Simulation summary

## MgSiO3 post-perovskite (Cmcm), Ni-for-Mg substitution (Ni_Mg), substitution level 1/10
PBEsol+DMFT results
long-time d-shell moment in the paramagnet (maximum over sites): 1.873 μB
maximum instantaneous local moment of a d shell: 1.906 μB